Simulation summary

| formula | case | theory | remark | result |
|---|---|---|---|---|
| Sn-substituted perovskite SrHfO3 (2 Sn on Hf sites per 8 formula units) | one quasi-random cell, stress-free, space group P21/m | r2SCAN+rVV10 | not checked against measurements | ⟨Sr–X⟩ bond length 2.690 Å; shortest nearest-neighbour bond length at Sr sites 2.506 Å; CN_eff(Sr) 8.3; Δr_max(Sr) from the ideal site 0.17 Å; ⟨Sn–X⟩ bond length 2.062 Å; shortest nearest-neighbour bond length at Sn sites 2.058 Å |
| Sn-substituted perovskite SrHfO3 (4 Sn on Hf sites per 8 formula units) | one quasi-random cell, stress-free, space group P-1 | r2SCAN+rVV10 | not checked against measurements | ⟨Sr–X⟩ bond length 2.689 Å; shortest nearest-neighbour bond length at Sr sites 2.517 Å; CN_eff(Sr) 8.4; Δr_max(Sr) from the ideal site 0.16 Å; ⟨Hf–X⟩ bond length 2.070 Å; shortest nearest-neighbour bond length at Hf sites 2.064 Å |